wurtzite GaN (space group P63mc), Ca on Ga's site next to Cd on Ga's site, charge +1, spin 3/2, about C1 symmetry, nucleus: Ca with 4 N at 2.19 to 2.26 Å, part of the defect, 2.26 Å from the atom with the most spin by PBEsol on HSE06 geometries (remark: a state with opposed spins is lower; the ground state is unsure; the isotropic part lacks core polarization) => isotropic ⁴³Ca hyperfine coupling a 2.27 MHz, axial ⁴³Ca hyperfine coupling b (A∥ = a + 2b) -1.40 MHz